Simulation summary

crystal	symmetry	case	theory	result
Y3CuO6	P-1	Cl on O's site, site 2i at 0.15 0.29 0.39	HSE	trap level E$_t$ − E$_v$ (+/0) 0.90 eV; trap depth E$_c$ − E$_t$ (+/0) 1.36 eV
Cu2InAlSe4	I-4	Mg on In's site	HSE	trap level E$_t$ − E$_v$ (0/-) 0.08 eV; trap depth E$_c$ − E$_t$ (0/-) 1.39 eV